Task: estimate the optPBE-vdW result for CuAg$_{5}$ (space group P$\bar{3}$m1, #164).
Answer: mean atomic volume 17.1 Å3/atom

Task: estimate the BEEF-vdW result for Ga2As2STe5 (space group R3m).
Answer: DOS within ~0.2 eV of E$_{F}$ 0.262 states/eV per atom

Q: What does PET-MAD-S 1.6 (machine-learned potential) give for IrAuIn2 (space group Fm-3m) (remark: without LO-TO splitting)?
A: The highest Γ-point phonon frequency is 155 cm-1.

Task: estimate the PET-MAD-S 1.6 (machine-learned potential) result for ordered Ba$_{0.5}$Ca$_{0.5}$F$_{2}$ (space group I4$_{1}$/amd, #141).
Answer: elastic modulus C$_{44}$ 21.51 GPa, VRH Poisson's ratio 0.350, longitudinal wave speed c$_{L}$ in a polycrystal 4.895 km/s, speed of sound (shear waves, polycrystal) 2.349 km/s and θ$_{D}$ from elastic constants 308.9 K

Task: estimate the mBEEF result for NbTaMg$_{4}$N$_{6}$ (space group C2, #5).
Answer: ΔH$_{f}$ -1.21 eV per atom

Measurements on Ge3N4 (phase not stated) find a formation enthalpy of -15.7 kcal/mol (298 K).
Task: estimate the LDA result for γ-germanium nitride (space group Fd$\bar{3}$m, #227) (remark: doubtful: it includes the strain energy of another functional's geometry).
Answer: ΔH$_{f}$ -0.45 eV per atom

Q: What does PBEsol give for SbRuO3 (space group R3c)?
A: The DOS within ~0.4 eV of E$_{F}$ is 0.450 states/eV per atom, the Hill-averaged shear modulus G$_{H}$ is 65.19 GPa, the aggregate Young's modulus Y (VRH) is 172.7 GPa, the elastic modulus C$_{11}$ is 299.0 GPa, the elastic modulus C$_{12}$ is 207.9 GPa and the elastic modulus C$_{13}$ is 98.41 GPa.

Task: estimate the HSE06 result for C49 hafnium disilicide.
Answer: DOS within ~0.2 eV of E$_{F}$ 0.241 states/eV per atom